Calculated properties

crystal; symmetry; functional; result
SrAuSb; P63/mmc, hexagonal; r2SCAN+rVV10; "elastic constant (C11) 139 GPa; elastic constant (C12) 62.2 GPa; elastic constant (C13) 24.1 GPa; elastic constant (C33) 67.2 GPa; elastic constant (C44) 26.6 GPa"
Ca4SiP; P4/mmm, tetragonal; DFT-r2SCAN; "states at the Fermi level per eV per atom of its element (Ca 3d) 0.51; states at the Fermi level per eV per atom of its element (Si 3p) 0.074; states at the Fermi level per eV per atom of its element (P 3p) 0.032"
Na2CeCoF8; P2/m; DFT-HSE06; theoretical least direct gap 1.81 eV
NiRu4Al5; P4/mmm, tetragonal; DFT-r2SCAN; "shear modulus 113 GPa; Young's modulus 288 GPa; Poisson ratio 0.27; density 7.64 g/cm³; hydrostatic bulk modulus 210 GPa; universal anisotropy index 0.17"
TiFe2Ni; P4/mmm, tetragonal; DFT-r2SCAN; "field gradient Vzz (Ni) -2.28 ×10²¹ V/m²; field gradient's asymmetry (Ni) 0.00; quadrupole coupling size (Ni) 8.95 MHz; highest NQR line (Ni) 4.47 MHz"
AgSeH; Aem2, orthorhombic; r2SCAN+rVV10; "hole density of states mass 0.52 m_e; effective density of valence states at 300 K 9.4e+18 per cm³; distance to the next valence band 1.59 eV"
NaSr2InCl6; R3; r2SCAN+rVV10 shifted to the HSE06 gap; "refractive index at 589 nm (across c) 1.77; refractive index at 589 nm (along c) 1.76"
Ce5Ru3Al2; R3; DFT-r2SCAN; "nearest neighbours (Ce–Ru) 2.41 Å; nearest neighbours (Ru–Al) 2.55 Å"